DFT results

an O vacancy with added H near the interface of SiO2 on Si0.75Ge0.25(110) strained to Si (0.3 Å into the amorphous SiO2 from interface 1) was studied in r²SCAN (remark: one site in one model; includes a wider rearrangement of the stack; not checked against measurements), where its dissociation energy for release of a free H atom, defect charge q = -1 in both initial and final states equals 3.27 eV.

A C atom (bonded to H, O and 2 C) of intact adsorbed AlMe2(OiPr) on (0001) surface of 4H-SiC with every top-layer Si atom terminated by a single OH (coverage 1.02 per nm²) was studied in r2SCAN ΔSCF on r2SCAN+rVV10 geometries (remark: not checked against measurements; an idealized termination), where its C 1s binding energy shift relative to C bonded to H, O and 2 C in gas-phase AlMe2(OiPr) equals -0.69 eV, its initial-state part of the C 1s shift (relative to C bonded to H, O and 2 C in gaseous AlMe2(OiPr)) equals 0.35 eV and its C 1s CLS, final-state (screening) term, relative to C bonded to H, O and 2 C in gaseous AlMe2(OiPr) equals -1.04 eV.

A C atom (in C2H6N; bonded to 3 H and N; one of 2 alike) of reacted Ta(NMe2)5 (split into C8H24FN4Ta (with F from the slab, with no bond to the surface) and C2H6N (on Si)) on Si(100)-(2×1):F with F–Si–Si–F dimers (coverage 0.85 per nm²) was studied in HSE06 ΔSCF on r2SCAN+rVV10 geometries (remark: its lab check passed, but had no case like this; other products may be lower), where its binding energy Eb of the carbon 1s level with respect to the vacuum level of the surface without adsorbates (calibrated to one measured line) equals 291.21 eV.

Within PBEsol ΔSCF on r2SCAN+rVV10 geometries, a C atom (in CH3; bonded to 3 H, and to Si of the surface) of reacted AlMe3 (split into C2H6AlCl (with Cl from the slab, on Cl) and CH3 (on Si)) on Si0.5Ge0.5(100)-(2×1) slab whose dimer atoms each carry one Cl (coverage 0.82 per nm²) (remark: its lab check passed, but had no case like this; one random arrangement of the alloy; other products may be lower) is found to have a binding energy Eb of the carbon 1s level with respect to the vacuum level of the surface without adsorbates (calibrated to one measured line) of 289.16 eV.

Within PBEsol on r2SCAN+rVV10 geometries, a Pca2_1 ZrO2 (111) slab in vacuum (6 cation layers) (polar axis c, with 1 × (OH⁻ added on the positive face and H⁺ added on the negative face), doped with 1 La for Zr and 1 interstitial H per 46 Å² cell, dopants in the middle layers) (remark: not checked against measurements; sensitive to the arrangement of H; its sign can depend on which middle layer the dopants took) is found to have a vacuum-level step change ΔΔE_vac (doped minus undoped, positive minus negative side of the polarisation) of -0.13 eV.

the reaction AlCl3* → AlCl2* + Cl* on Al/Ni-terminated NiAl(110) precovered with 3.2 CH2CHCH2 per nm² (0.94 nm² cell) was studied in r2SCAN+rVV10//rev-vdW-DF2 (remark: the same calculation in rev-vdW-DF2 missed its lab check on clean surfaces' barriers; the surface itself rearranges; any barrier to entering the layer is left out), where its ETS − E(gas-phase reactant) equals -1.55 eV.

Within LAK on r2SCAN geometries, a Zn atom (bonded to 4 O at 1.93 to 2.04 Å) in amorphous In-Zn oxide (In:Zn = 1:2) (defect-free, quenched sample 7) (remark: such values missed their lab check; a learned potential made the glass) is found to have a ⁶⁷Zn NMR quadrupolar coupling parameter C_Q of -17.5 MHz.

Within optB88-vdW//rev-vdW-DF2, CO adsorbed on Al-terminated RuAl(100) precovered with 11.2 CO per nm² (1.07 nm² cell) (remark: the same calculation in rev-vdW-DF2 missed its lab check on clean surfaces) is found to have an adsorption energy, with more negative values meaning stronger binding of -0.12 eV.

the reaction (Cp)* → CHCHCHCHCH* on Al-terminated Ni2Al3(10-11) was studied in optB88-vdW//rev-vdW-DF2 (remark: the same calculation in rev-vdW-DF2 missed its lab check), where its activation energy from the adsorbed reactant equals 1.63 eV.

Y at the Hf position complexed with a vacant O site in HfO2 (hafnium oxide) (space group Pca21, #29) (charge 0, spin 1/2, on the O site with 3 Hf at a mean 2.10 Å, about C1 symmetry, nucleus: Hf with 7 O at 2.04 to 2.26 Å, 3.51 Å from the atom with the most spin) was studied in HSE06 (remark: hardly checked against measurements for such a metal; the electron may be partly the host's own; the orbital term is left out, and may be large; the isotropic part lacks core polarization), where its ¹⁷⁷Hf A-tensor eigenvalue of smallest magnitude equals 18.9 MHz, its intermediate-magnitude principal value of the ¹⁷⁷Hf hyperfine tensor equals 19.5 MHz and its largest-magnitude principal value of the ¹⁷⁷Hf hyperfine tensor equals 20.9 MHz.

Within DD-r2SCAN, Cd at the Ga position complexed with F at the N position in alpha-GaN (in its lowest form at each charge) (remark: not checked against measurements) is found to have a P_min (q = -1, EF at VBM), lowest principal value of the elastic dipole tensor Pij (P > 0 for expansion) of 9.1 eV, an intermediate principal double-force moment of the defect (elastic dipole, positive = expansive), charge -1, Fermi level at the top of the valence band of 12.7 eV and a maximum principal elastic dipole, charge -1, EF − E_VBM = 0 (positive for expansion) of 24.4 eV.

CH2N adsorbed on Al-terminated D023-ZrAl3(110) was studied in rev-vdW-DF2, where its shortest C–Zr bond length between adsorbate and surface equals 2.54 Å, its shortest N–Al bond length between adsorbate and surface equals 1.90 Å, its shortest N–Zr bond length between adsorbate and surface equals 2.37 Å, its r(C–H) within the adsorbate equals 1.10 Å and its r(C–N) within the adsorbate equals 1.40 Å.

wurtzite GaN co-doped with Ca (16.7% of cation sites) and Zr (16.7% of cation sites) ((0001) film at -2% biaxial strain, one quasi-random Ga32Ca8Zr8N48 cell, lowest unconstrained path found for polarization reversal in 48 formula units) was studied in LDA (remark: not checked against measurements), where its barrier height for polarization switching equals 67.1 meV per formula unit.

Ga at the Mg position complexed with Ti at the Mg position in rock salt MgO (charge -1, spin 1, about C2v symmetry, nucleus: Ti with 6 O at 2.16 to 2.28 Å, part of the defect and with the most spin) was studied in DD-PBE0 on HSE06 geometries (remark: transition-metal guests' couplings missed their lab check; much of the isotropic part may be the PAW potential's error; the orbital term is left out, and may be large), where its isotropic HFCC of titanium-47 equals 38.2 MHz.

Intact adsorbed SiH4 on clean (100) surface of copper (coverage 0.99 per nm²) was studied in r2SCAN on r2SCAN+rVV10 geometries (remark: at best metastable, as a reacted form is lower), where its work function Φ of the adsorbate/substrate system equals 4.47 eV.

The reaction O-Y(MeCp)2* + O3 → O-Y(MeCp)(MeCpO3)* (oxidant's insertion; following O-H* + Y(MeCp)3 → O-Y(MeCp)2* + MeCpH; the grafted Y is bonded to one O and one OH of the surface) on α-cristobalite SiO2(101) with 4.9 Q3 silanols (single Si-OH) per nm² (1.63 nm² cell) was studied in rev-vdW-DF2//r2SCAN+rVV10 (remark: not checked against measurements; an electron probably moves on adsorption; its electronic state is in doubt; the surface has already gained unpaired spins), where its adsorption energy before reaction, E(adsorbed) − E(separated) equals -0.78 eV.

Within DD-PBE0 on HSE06 geometries, Ag on Si's site in beta-Si3N4 (space group P63/m) (charge -1, spin 1, about Cs symmetry, nucleus: Ag with 4 N at 2.02 to 2.08 Å, part of the defect and with the most spin) (remark: transition-metal guests' couplings missed their lab check; the orbital term is left out, and may be large) is found to have an anisotropic ¹⁰⁷Ag hyperfine constant b (A∥ = a + 2b) of -7.59 MHz.

Within PBEsol, randomly placed As atoms on Al sites in Al (space group Fm-3m) (12.0 per 100 lattice sites) is found to have a minimum As–As nearest-neighbor distance of 3.04 Å, a shortest As–Al distance of 2.57 Å and a minimum Al–Al nearest-neighbor distance of 2.72 Å.

Co on B's site in BN (space group F-43m) (charge -1, spin 3/2, about Td symmetry, nucleus: Co with 4 N at 1.82 Å, part of the defect and with the most spin) was studied in HSE06 (remark: transition-metal guests' couplings missed their lab check; the orbital term is left out, and may be large), where its ⁵⁹Co HFC principal value Aii of least magnitude equals -94.6 MHz, its ⁵⁹Co principal A value (middle by magnitude) equals -94.6 MHz, its principal value of A(⁵⁹Co) with the largest absolute value equals -94.6 MHz and its core-polarization contribution to the isotropic hyperfine coupling of ⁵⁹Co equals -186 MHz.

The 36 In atoms in amorphous 3:2:1 indium-gallium-zinc oxide (defect-free, quenched sample 8) was studied in LAK on r2SCAN geometries (remark: such values missed their lab check, which had only other elements; a learned potential made the glass), where its average absolute nuclear quadrupole coupling constant C_Q of ¹¹⁵In across all sites equals 219 MHz, its magnitude of the ¹¹⁵In quadrupole coupling constant C_Q averaged over the 14 atoms with 5 O nearest neighbors equals 223 MHz and its magnitude of the ¹¹⁵In quadrupole coupling constant C_Q averaged over the 21 atoms with 6 O nearest neighbors equals 205 MHz.

Within harmonic transition-state theory on RPBE//rev-vdW-DF2, the dissociation of adsorbed HCOOH to adsorbed HCO and OH on the Ir(111) surface with CH2CHCH2 preadsorbed at a coverage of 2.9 nm⁻² (1.03 nm² cell) is found to have a log₁₀(k_−1/s⁻¹), reverse step, per site with θ = 1 for each reacting adsorbate, T = 300 °C of 9.0.

Hf on Al's site next to a vacancy of Al in α-Al2O3 (space group R-3c) (charge +2, spin 2, about C1 symmetry, nucleus: O with 3 Al at 1.89 to 1.96 Å, 3.22 Å from the atom with the most spin) was studied in PBEsol on HSE06 geometries (remark: the ground state is unsure), where its Fermi contact hyperfine coupling a_iso of ¹⁷O equals -7.22 MHz, its ¹⁷O anisotropic HFCC A_aniso (A∥ = A_iso + 2A_aniso) equals -24.0 MHz, its ¹⁷O quadrupolar coupling constant CQ equals -9.49 MHz and its Voronoi atomic spin population ρ equals 0.639 electrons.

Within DD-r2SCAN, Sn on As's site in zinc-blende GaAs (space group F-43m) (net spin 1 μB at charge 0 and 0 μB at charge -1) (remark: such values missed their lab check) is found to have a vertical PL energy, conduction band electron captured by the defect at q = 0 of 0.95 eV and a vertical photoionization energy for hole emission from charge state 0 of 0.39 eV.

a single Cl atom inserted into amorphous W36Si14N50 (mean over cells, without zero-point energy) was studied in PBEsol on rescaled r2SCAN geometries (remark: not checked against measurements; a cell of the glass isn't fully settled; the settled glass's own saddles weren't calculated, which makes the barrier unsure; leaves out a cell with no converged saddle; for H in metallic glasses such barriers are mostly above the measured ones; a learned potential made the glass), where its Ea for permeation from Cl2(g) per atom equals 3.03 eV and its diffusivity activation energy (Ea) equals 4.19 eV.